{"formula": "zinc-blende GaAs", "sg": "F-43m", "case": "N on As's site next to Sn on Ga's site, charge -1, atom: Ga with 1 N at 1.93 Å and 3 As at 2.45 to 2.55 Å, 1.9 Å from the defect", "xc": "r2SCAN ΔSCF", "remark": "such values missed their lab check, which had only other elements; one k-point can split like atoms by about 0.3 eV", "Ga 2p BE shift vs. pristine crystal [eV]": -0.26, "initial-state Ga 2p binding-energy shift with respect to the pristine crystal [eV]": -0.38, "final-state term of the Ga 2p CLS (referenced to the defect-free bulk) [eV]": 0.12}
{"formula": "amorphous As2Se3", "case": "reaction As-As + HF → As-F + H-As of one molecule with one As-As bond, at one 2.57 Å bond picked for a low product, with the attacked As bonded to 2 Se and 1 As, and the leaving As to 2 Se and 1 As at angles of 97° and 98° to the bond, in the product", "xc": "r2SCAN+rVV10", "remark": "a learned potential made the glass", "r(As_attacked···As_leaving) [Å]": 3.94, "As–F_mol distance at the attacked As [Å]": 1.84, "distance between the attacking molecule's fluorine and the transferring hydrogen [Å]": 4.39, "leaving As–transferred H separation [Å]": 1.53}
{"formula": "clean Ta(110)", "case": "surface Ta atom (bonded to 10 Ta, and to 2 O of the adsorbate; level with the adsorbate-free surface's top heavy atom) beside intact adsorbed hexafluoroacetylacetone (enol), adsorption density 0.81 nm⁻²", "xc": "RPBE ΔSCF on r2SCAN+rVV10 geometries", "remark": "its lab check passed, but had no case like this", "Ta 4f7/2 BE (vs. EF, one-point calibration to experiment) [eV]": 22.29, "ΔBE(Ta 4f7/2) vs. the substrate peak [eV]": 0.73}
{"formula": "zinc-blende ZnSe", "sg": "F-43m", "case": "interstitial H, charge +1, no free-carrier scattering, 1e20 defects/cm³", "xc": "r2SCAN + T-matrix and Boltzmann transport", "remark": "this method missed its lab check on dopants that give free carriers; the defect's scattering is probably a little low; rough, as an atom is too loosely held to be harmonic", "lattice thermal conductivity reduction at 300 K [%]": 40, "increase in thermal resistivity at 300 K [m K/kW]": 37}
{"formula": "gaseous MoMe", "case": "name: methylmolybdenum", "xc": "binary-encounter-Bethe (BEB) theory on G0W0 levels//ωB97X-D3(BJ)", "remark": "not checked against measurements", "electron-impact ionisation rate coefficient for Maxwellian electrons at kT = 2 eV [m³/s]": 1.2e-15, "electron-impact ionisation rate coefficient for Maxwellian electrons at kT = 3 eV [m³/s]": 6.4e-15, "electron-impact ionisation rate coefficient for Maxwellian electrons at kT = 5 eV [m³/s]": 2.8e-14, "electron-impact ionisation rate coefficient for Maxwellian electrons at kT = 10 eV [m³/s]": 1.1e-13}
{"formula": "clean Ru(0001)", "case": "band of the rock of CH3 bonded to Si (mixed with the rock of CH3 bonded to Ru and Si; one mode per cell) at the reacting site after the step SiHMe3 → SiMe3* + H*, in-plane cell area of 1.0 nm²", "xc": "r2SCAN+rVV10", "remark": "such values missed their lab check in r2SCAN+rVV10; the product may have lower forms", "harmonic vibrational frequency [cm⁻¹]": 822, "harmonic frequency with H replaced by D [cm⁻¹]": 659}
{"formula": "a free-standing (011) film of 8 cation layers cut from monoclinic (P21/c) ZrO2", "case": "with 1 × (3 O replaced by 2 N) on each face per 38 Å² cell", "xc": "one-shot HSE06 on r2SCAN+rVV10 orbitals and geometries", "remark": "not checked against measurements; the k-mesh can miss a band edge", "mean electron affinity χ of the two faces, referenced to the bulk conduction band minimum [eV]": 0.74}
{"formula": "atomic H overlayer on Mo(100)", "case": "15.1 H atoms per nm²", "xc": "RPBE on rescaled rev-vdW-DF2 geometries", "remark": "the same calculation in rev-vdW-DF2 missed its lab check on pure metals", "average adsorption energy per H atom with respect to ½ H2(g), negative for exothermic adsorption [eV]": -0.47}
{"formula": "lone W adatom on the Ag-alloyed Cu(100) surface, with Ag in 25% of top-layer sites", "xc": "transition-state theory on RPBE with r2SCAN+rVV10's prefactor", "remark": "not checked against measurements; the adatom is metastable, as it's lower once it enters or rearranges the surface; the added element's arrangement is assumed", "single-path hopping rate in the most favorable direction at 25 °C [s⁻¹]": 130, "single-path hopping rate in the most favorable direction at 100 °C [s⁻¹]": 16000, "single-path hopping rate in the most favorable direction at 250 °C [s⁻¹]": 3.8e+06, "single-path hopping rate in the most favorable direction at 400 °C [s⁻¹]": 8.1e+07}
{"formula": "parallel-plate capacitor of wurtzite-type Ga0.67Sc0.33N(0001) with both Ir(111) plates grounded", "case": "8 cation layers, ordered zigzag chains of the minority cation, mismatch taken up by straining the fcc Ir, abrupt interfaces, no domain walls", "xc": "r2SCAN+rVV10", "remark": "not checked against measurements", "zero-field out-of-plane polarisation of the structure at the film centre, referenced to the layered hexagonal structure [μC cm⁻²]": 116.9, "D at the film center [μC cm⁻²]": 118.5, "through-thickness strain in the middle of the film relative to bulk strained to the same in-plane lattice [%]": 0.2, "mean out-of-plane polar cation–anion displacement δz in the bulk crystal [Å]": 0.58}
{"formula": "α-cristobalite SiO2 (101) with silanol number αOH = 4.9 nm⁻² (single silanols)", "case": "C atom (in C6H20HfLaN3O2; bonded to 3 H, N and La) of the adsorbed product of the step La-O-H* + Hf(NMe2)4 → La-O-Hf(NMe2)3* + HNMe2 (earlier: LaCp3 binds at O-H and loses Cp as CpH, then H2O replaces the grafted group's Cp with OH, releasing CpH (twice)), adsorption density 0.61 nm⁻²", "xc": "r2SCAN ΔSCF on r2SCAN+rVV10 geometries", "remark": "not checked against measurements; the product may have lower forms", "initial-state contribution to the C 1s core-level binding-energy shift relative to C bonded to 3 H and N in gaseous Hf(NMe2)4, averaged over 8 such atoms [eV]": 1.43}
{"formula": "Ti(CH3CH(CH3)O)4(ads) → Ti(CH3CH(CH3)O)3(ads) + CH3CH(CH3)O(ads) on C54-TiSi2(111) (Si termination) precovered with 4.4 I atoms per nm²", "case": "in-plane cell area 1.82 nm²", "xc": "harmonic transition-state theory on RPBE//rev-vdW-DF2", "remark": "the surface itself rearranges; the layer rearranges into a higher form than its reference, and a lower one may exist; any barrier to entering the layer is left out; only an estimate, as no saddle converged; may be too fast, as any rise to the separated fragments isn't counted", "log10 of the unblocked reaction probability per gas-surface encounter at 300 °C (no blocking by the layer)": -40.0}